Simulation summary

According to r²SCAN, Mg2Ga3CrS8 (R-3m) has an average spin moment per Cr atom including induced moments of 3 μ_B.
According to r²SCAN, Rb2HgNp3O12 (C2/m) has a VB1–VB2 splitting in the spin channel of the VBM of 0.42 eV and an absolute energy difference between the majority- and minority-spin VBMs of 0.37 eV.
At the r²SCAN+rVV10 level, K3Pr2SmSe6 (C2/m) shows a volume of 30.5 A^3/atom.
At the r²SCAN level, monoclinic barium bismuthate (C2/m) shows a convex hull distance ΔE_hull of 0.0 meV atom⁻¹, an atomization energy per atom of 4.56 eV atom⁻¹, a ρ of 7.90 g/cm^3 and a formation energy E_f calculated with spin–orbit coupling (SOC) of -1.897 eV atom⁻¹. Experimentally, BaBiO3 (orthorhombic) has a density of 7.88 g/cm³.
According to r²SCAN, Ba7Ag(BO3)6 (P-1) has a formation energy from the elements of -2.72 eV atom⁻¹.
According to r²SCAN, Na3LiU2S6 (C2/m) has a lithium electric field gradient (V_zz) of 0.03 ×10²¹ V/m².
At the r²SCAN+rVV10 level, Tl3PaU2Se6 (C2/m) shows a modulus of the Pa atomic spin moment with SO coupling of 1.11 μ_B and a modulus of the U atomic spin moment with SO coupling of 2.47 μ_B.
At the r²SCAN+rVV10 shifted to the HSE06 gap level, SrCd5Cl12 (C2/m) shows an energy at which direct absorption first reaches 1 per micrometre of 5.16 eV, a calculated onset energy in excess of the band gap E_g of 0.17 eV, an energy at which direct absorption first reaches 10 per micrometre of 5.92 eV, a direct-transition absorption coefficient α(589 nm) of 0.00 per μm and an ideal PCE at 0.5 μm absorber thickness (direct transitions only) of 0.0 %.